Computed values

GGA-PBEsol predicts that FeCo4Ga5 [P4/mmm] has a lowest zone-center optical phonon frequency (negative if imaginary) of 82.00 cm-1.
PET-OMat-S (machine-learned potential) predicts that FeNiZn2 [P4/mmm] has a lowest zone-center optical phonon frequency (negative if imaginary) of 133.1 cm-1.
GGA-PBEsol predicts that VMo2B2 [P4/mbm] has a lowest zone-center optical phonon frequency (negative if imaginary) of 144.1 cm-1.
MACE-MPA-0 (machine-learned potential) gives YAgAl [P-6m2] a lowest zone-center optical phonon frequency (negative if imaginary) of 55.47 cm-1.
GGA-PBEsol gives Li2CdSiS4 [I-4] a lowest zone-center optical phonon frequency (negative if imaginary) of 83.71 cm-1.
PET-OMat-S (machine-learned potential) predicts that Ta2NiGe [P2_1/m] has a lowest zone-center optical phonon frequency (negative if imaginary) of 65.95 cm-1.
GGA-PBEsol gives Ba2Cu6P3 [P-62m] a lowest zone-center optical phonon frequency (negative if imaginary) of 45.34 cm-1.
PET-OMat-S (machine-learned potential) predicts that SrFeO6I [P312] (remark: not the ground state) has a lowest zone-center optical phonon frequency (negative if imaginary) of 114.2 cm-1.